Calculated properties

[HISS] Ti2HfSb, (001) slab, slab thickness of about 8 Å, indexed in the ordered cell, Ti atoms nearest the surface replaced with Ta: work function φ = 4.44 eV
[DFT-LDA] Pt8Al (I4/mmm), (100) surface, 8.3 Å film: work function φ = 5.30 eV